Calculated properties

DFT-r2SCAN predicts that Ba2V4Te3O18 (C2/c) has an energy required to separate the solid into free neutral atoms of 5.25 eV per atom.
DFT-r2SCAN gives NaBa4Sb3O12 (Im-3m) an energy required to separate the solid into free neutral atoms of 4.92 eV per atom.
DFT-r2SCAN gives jeppeite (potassium hexatitanate) (C2/m) an energy required to separate the solid into free neutral atoms of 6.37 eV per atom.
DFT-r2SCAN predicts that cadmium chromium selenide spinel has an energy required to separate the solid into free neutral atoms of 3.43 eV per atom.
diffusion Monte Carlo predicts that orthorhombic yttrium fluoride (Pnma) (single point on the r2SCAN geometry) has an energy required to separate the solid into free neutral atoms of 6.30 eV per atom. In the lab, it shows a cohesive energy of 6.14 eV per atom (heats of formation).
DFT-r2SCAN predicts that γ-tungsten oxide (W18O49) has an energy required to separate the solid into free neutral atoms of 6.50 eV per atom.
r²SCAN+rVV10 gives AlB2-type scandium diboride an energy required to separate the solid into free neutral atoms of 6.53 eV per atom.
diffusion Monte Carlo gives rhodium(III) oxide (R-3c) (single point on the r2SCAN geometry) an energy required to separate the solid into free neutral atoms of 4.31 eV per atom.
r²SCAN+rVV10 gives CsCl-type HfRu an energy required to separate the solid into free neutral atoms of 7.56 eV per atom.
r²SCAN+rVV10 gives ZnB12O14(OH)10 (P21/c) an energy required to separate the solid into free neutral atoms of 5.69 eV per atom.
DFT-r2SCAN predicts that rhodium triarsenide (Im-3) has an energy required to separate the solid into free neutral atoms of 4.01 eV per atom.
DFT-r2SCAN gives Cs2SnP2Se6 (P21/c) an energy required to separate the solid into free neutral atoms of 3.14 eV per atom.